With PBE, we obtain for MnFePtCo₉ [P3m1, no. 156] (+2% biaxial strain in the (0001) plane) an average volume per atom of 11.9 Å3/atom. Calculations on Ti₅AlSiC₃ [R3m, no. 160] (on the lattice of Hf5AlSiC3) with PBEsol yield a mean distance to the closest neighbouring atom of 2.346 Å and an average first-shell bond length around the Ti site of 2.210 Å. Calculations on ordered In₀.₅Al₀.₅P₀.₅Sb₀.₅ [Pmm2, no. 25] with r2SCAN yield an average volume per atom of 27.3 Å3/atom. Calculations on ordered In₀.₈Al₀.₂P₀.₆As₀.₄ [R3m, no. 160] (-0.8% biaxial strain in the (0001) plane) with MACE-MPA-0 (machine-learned potential) yield an E_strained − E_unstrained of 1.407 meV atom⁻¹ and an average in-plane stress (σxx + σyy)/2 (tensile > 0) of -1.068 GPa.